Calculations on TiRh2CuAl8 [Cmmm] (uniaxial strain ∥ [001]: +3%) with PBE yield a volume per atom of 18.2 Å³/atom.

Calculations on InSb3Se2Te4 [Cm] with MACE-MPA-0+D3(BJ) (machine-learned potential) yield a volume per atom of 29.6 Å³/atom.